{"formula": "Ti3MoGa2", "sg": "P-3m1, trigonal", "xc": "r²SCAN", "enthalpy of formation [eV atom⁻¹]": -0.51}
{"formula": "Ag3PTe4", "sg": "Pmn2_1, orthorhombic", "xc": "r2SCAN+rVV10", "enthalpy of formation [eV atom⁻¹]": 0.04}